Computed values

When AlZn4P in F-43m, no. 216 is calculated with HSE06, the calculated E_gap is 2.7 eV.
We ran a learned potential, harmonic, on a structure that the potential relaxed and DFT didn't on Cs6Te2BrCl in P4mm, no. 99 and found that its lowest Γ-point optical phonon frequency from a machine-learned potential (negative if imaginary) is 22 cm⁻¹, its ω_max(Γ) (MLIP, no LO-TO splitting) is 111 cm⁻¹, its lowest phonon frequency at cell-doubling wavevectors from a machine-learning potential (negative if imaginary) is 11 cm⁻¹, its frequency of the most unstable phonon mode with a machine-learned interatomic potential (negative, or 0 if all modes are stable) is 0 cm⁻¹, its MLIP maximum phonon frequency is 123 cm⁻¹ and its average phonon frequency from a machine-learning interatomic potential is 63 cm⁻¹.
We ran HSE06 on NaBC in P63/mmc, no. 194 and found that its calculated E_gap is 1.9 eV.
When VCuBaSe4 in I-4, no. 82 (element: Ba) is calculated with a learned potential, harmonic, on a structure that the potential relaxed and DFT didn't, the lowest Γ-point optical phonon frequency from a machine-learned potential (negative if imaginary) is 31 cm⁻¹, the ω_max(Γ) (MLIP, no LO-TO splitting) is 375 cm⁻¹, the lowest phonon frequency at cell-doubling wavevectors from a machine-learning potential (negative if imaginary) is 19 cm⁻¹, the frequency of the most unstable phonon mode with a machine-learned interatomic potential (negative, or 0 if all modes are stable) is 0 cm⁻¹, the MLIP maximum phonon frequency is 388 cm⁻¹ and the average phonon frequency from a machine-learning interatomic potential is 151 cm⁻¹.
We ran r2SCAN+U on BeFe2Te4O12 in Cc, no. 9 and found that its crystal density is 4.70 g cm⁻³.
We ran r2SCAN+U on NiMnO(AsO4) in C2/c and found that its current spin polarization P (maximized over direction) is 0.0 %, its maximal altermagnetic spin-splitting energy is 0.00 eV, its average altermagnetic spin splitting is 0.000 eV and its energy by which the lowest altermagnetic ordering is favored over its best non-AM competitor is -8.5 meV per magnetic atom.
We ran r2SCAN on Ra2OSe in Pmmn, no. 59 and found that its formation energy with respect to competing phases is 19 meV atom⁻¹.
We ran r2SCAN on BeMgC in P63/mmc, no. 194 and found that its r2SCAN-calculated ε_inf is 10.61.
When ZrV2S4 in C2/m is calculated with r2SCAN+D4, the mean atomic volume is 18 Å3/atom.
When NiCo in P63/mmc, no. 194 is calculated with r2SCAN, the mean atomic volume is 11 Å3/atom.
When Cr2Ca2Ge2C in I4/mmm, no. 139 is calculated with the learned potential PET-OMATPES, at its own relaxed structure and not DFT's, the volume V after geometry optimisation with a machine-learned force field is 17.92 Å3/atom, the formation energy ΔEf with structures relaxed and evaluated by a machine-learned interatomic potential is -0.466 eV per atom and the ΔE_MLIP vs. competing phases (all phases MLIP-relaxed) is 15 meV atom⁻¹.
We ran r2SCAN on GaTlCs2F6 in R3, no. 146 and found that its total magnetic moment per atom is 0.0 μB per atom.
We ran HSEsol on CuAl2PN4 in I-4 and found that its E_f is -1.0 eV per atom.
When Tl2Sn2S5 (C2/c) is measured, the density is 5.73 g/cm³ (X-ray density, X-ray diffraction). When Tl2Sn2S5 in C2/c is calculated with r2SCAN, the crystal density is 5.56 g cm⁻³, the formation energy with respect to competing phases is -1 meV atom⁻¹ and the crystal binding energy relative to isolated atoms is 3.33 eV per atom.
When WCrI2Cl4 in P-1, no. 2 is calculated with r2SCAN+U, the E_f is -0.9 eV per atom.
When Al3Hf2C4 in R-3m, no. 166 is calculated with r2SCAN, the total magnetic moment per atom is 0.0 μB per atom.